Computed values

The band of the O-H stretch of weakly hydrogen-bonded OH bonded to Si (the lower in wavenumber of 2 such; one mode per cell) at the reacting site after the step La-O-H* + HfCl4 → La-O-HfCl3* + HCl (earlier: LaCp3 binds at O-H and loses Cp as CpH, then H2O replaces the grafted group's Cp with OH, releasing CpH (twice)) on α-cristobalite SiO$_{2}$(101) with a single-silanol density of 4.9 nm⁻² (lateral cell size 1.6 nm²) was studied in r2SCAN+rVV10 (remark: not checked against measurements; the product may have lower forms), where its I$_{IR}$ per cell (E ⊥ surface) equals 97 km/mol.